Compound & System & Functional & Remark & Energy of the segregated solute minus that of the solute on a substitutional site in bulk Ru [eV] \\
\hline
Zn at the (11-22)[1-100] symmetric tilt grain boundary in hcp Ru & substituting for Ru 1.2 Å from the boundary plane, one solute atom per 0.95 nm² & r2SCAN & this method missed its lab check & -0.27 \\